Computed values

Compound & Method & Remark & 0 K thermochemical limit for the reaction [eV] \\
\hline
Ga(OH$_{2}$)⁺ formation from gas-phase GaCl(OH$_{2}$) (e⁻ + GaCl(OH$_{2}$) → Ga(OH$_{2}$)⁺ + Cl + 2e⁻) & r2SCAN-D4//ωB97X-D3(BJ) & not checked against measurements & 10.15 \\